initially bare hexagonal La2O3(0001) after adsorption of 5.8 HF per nm², A = 1.20 nm² per surface cell | r2SCAN+rVV10 (remark: a rebuilt layer, which a real surface needn't reach; from a provisional projection) | mean ICOHP in the starting surface of the lanthanum–oxygen back bonds that remain intact, surface La subsequently bonded to 1 added F -3.37 eV | mean ICOHP per intact La–O back bond in the modified surface, surface La carrying 1 added F -3.45 eV
initially uncovered monoclinic-phase ZrO2 (-111) facet following adsorption of 10.5 HBr per square nanometre, A = 1.33 nm² per surface cell | r2SCAN+rVV10 (remark: a rebuilt layer, which a real surface needn't reach; from a provisional projection) | mean ICOHP in the starting surface of the zirconium–oxygen back bonds that remain intact, surface Zr subsequently bonded to 1 added Br -4.08 eV | mean ICOHP per intact Zr–O back bond in the modified surface, surface Zr carrying 1 added Br -4.10 eV
initially bare m-WO3(001) at an oxygen replacement density of 1.8 nm⁻², with 2 Cl taking the place of each O, A = 1.08 nm² per surface cell | r2SCAN+rVV10 (remark: from a provisional projection) | mean ICOHP in the starting surface of the tungsten–oxygen back bonds that remain intact, surface W subsequently bonded to 1 added Cl -6.62 eV | mean ICOHP per intact W–O back bond in the modified surface, surface W carrying 1 added Cl -6.81 eV